Computed values

crystal & case & functional & remark & Fermi-contact hyperfine coupling a for silicon-29 [MHz] & ²⁹Si anisotropic hyperfine parameter b (with A∥ = a + 2b) [MHz] \\
\hline
Si & B_Si-V_Si complex, charge -1, spin 1, about C3v symmetry, nucleus: Si with 4 Si at 2.36 to 2.37 Å, 3.97 Å from the atom with the most spin, mean of 3 alike & HSE06 hybrid DFT & the isotropic part lacks core polarization & -10.6 & -1.63 \\